crystal	symmetry	theory	remark	energy of mixing from Cs2PdHgI6 and Rb2PdHgI6 in the I4/mmm structure [meV/atom]
CsRbPdHgI$_{6}$	I-4m2	DFT-PBEsol	doubtful: it includes the strain energy of another functional's geometry	-0.224